DFT results

With r2SCAN, for the best-conducting or the mean polarisation, we obtain for Li3BaCu2Si2 in R-3m (wavelength: 633, thickness: 10) an energy of the lowest plasmon for the best-conducting or the mean polarisation of 2.78 eV.

With at 0 K, r2SCAN, we obtain for CsAu(IO3)4 in No. 5 a largest clamped Pockels coefficient r of 8.85 pm/V, a largest clamped n³r of 63.2 pm/V and a clamped n³r over the permittivity along the field in the best direction of 8.14 pm/V.

With r2SCAN meta-GGA, we obtain for SnSb2Te in No. 166 a density of 6.64 g/cm³, a cohesive energy of 2.68 eV/atom and a states at Fermi level of 0.174 per eV per atom.

Calculations on rock salt tin monophosphide in No. 225 with r2SCAN meta-GGA yield a density of 5.80 g/cm³, an energy above competing phases of 27 meV/atom and a states at Fermi level of 0.31 per eV per atom. Experiment gives it a density of 5.86 g/cm³ (NaCl type, high-pressure phase quenched to ambient, powder X-ray diffraction).

With r2SCAN meta-GGA, we obtain for rubidium scandium indium oxide (Rb2ScInO4) in No. 10 an energy of formation of -2.3 eV per atom.

With r2SCAN+rVV10, we obtain for lanthanum lutetium bismuth oxide (LaLuBiO2) in No. 12 a spin polarisation of the current, negative for the minority spin of 0.0 %, a root-mean-square Fermi velocity of 10.47 10⁵ m/s, a resistivity times mean free path of 27.1 10⁻¹⁶ Ω m², a resistivity times mean free path, along the best axis of 18.1 10⁻¹⁶ Ω m², a highest plasma frequency of 5.41 eV and a ratio of the highest to the middle plasma frequency of 1.0.

Calculations on lithium thorium phosphide (Li2ThP2) in No. 164 with HSE06 hybrid DFT yield a theoretical band gap of 1.7 eV.

Calculations on actinium cobalt gallium oxide (Ac2CoGaO6) in No. 225 with r2SCAN+U yield a bulk modulus of 199 GPa.

Calculations on Ba2GeSb4S10 in No. 135 with HSE06 hybrid DFT yield a theoretical band gap of 1.9 eV.

Calculations on RbLuF4 in Cmcm with HSE06 hybrid DFT yield a theoretical band gap of 8.2 eV.

Calculations on RbHg2AsBr2 in P-4m2 with r2SCAN, without spin-orbit coupling, averaged at 300 K yield a mean hole mass of 0.42 mₑ.

Calculations on strontium zinc phosphide (SrZn2P2) in No. 62 with r2SCAN meta-GGA yield a volume of 20 Å³ per atom.

Calculations on Sc2Pt2Sn in P4/mbm with r2SCAN+rVV10 yield a density of 10.58 g/cm³, a cohesive energy of 5.99 eV/atom and a states at Fermi level of 0.509 per eV per atom.

Calculations on the Y-Zn-Ga compound YZnGa in No. 186 with phonons alone in r2SCAN, at 300 K yield a mean free path of electrons at 300 K in r2SCAN of 27.9 nm.

With r2SCAN meta-GGA, we obtain for the Ca-Pd-Au compound CaPd2Au in No. 123 a resistivity at 300 K of 6 μΩ cm.

Calculations on anti-PbCl2-type cesium selenide with r2SCAN+rVV10 yield a lowest optical vibration at Γ of 27 cm⁻¹ and a highest vibration at Γ, with the longitudinal shift of 141 cm⁻¹.